DFT results

Within r²SCAN+rVV10, LiAgB₂O₄ in #4 is found to have a rigidity modulus of 20 GPa and a Young's modulus E of 54 GPa.
BaAu₂P₄ in #70 was studied in DFT (r2SCAN), where its rigidity modulus equals 16 GPa and its Young's modulus E equals 43 GPa.
Na₂Te₂O₅ in #15 was studied in r²SCAN+rVV10, where its rigidity modulus equals 22 GPa and its Young's modulus E equals 57 GPa.
LaRu₂B₂ in #70 (no spin) was studied in DFT (r2SCAN), where its rigidity modulus equals 58 GPa and its Young's modulus E equals 158 GPa.
Within DFT (r2SCAN), TaIr7 in Fm-3m is found to have a rigidity modulus of 225 GPa and a Young's modulus E of 559 GPa.
Gd₃TlN in #221 was studied in DFT (r2SCAN), where its rigidity modulus equals 58.1 GPa and its Young's modulus E equals 143 GPa.
Within DFT (r2SCAN), LiVB4 in P6/mmm is found to have a rigidity modulus of 108 GPa and a Young's modulus E of 260 GPa.
Within DFT (r2SCAN), LaPt₂Si₂ in #129 (no spin) is found to have a rigidity modulus of 55 GPa and a Young's modulus E of 146 GPa.
BaB₂O₃F₂ in #157 was studied in DFT (r2SCAN), where its rigidity modulus equals 65 GPa and its Young's modulus E equals 158 GPa.
O3-LiCrO₂ was studied in DFT (PBE), where its rigidity modulus equals 71.6 GPa and its Young's modulus E equals 180 GPa.
Within DFT (r2SCAN), Eu₂BeZnSi₂ in #59 is found to have a rigidity modulus of 52.6 GPa and a Young's modulus E of 123 GPa.
Pd₆Sn₂As in #189 was studied in DFT (r2SCAN), where its rigidity modulus equals 33.5 GPa and its Young's modulus E equals 93 GPa.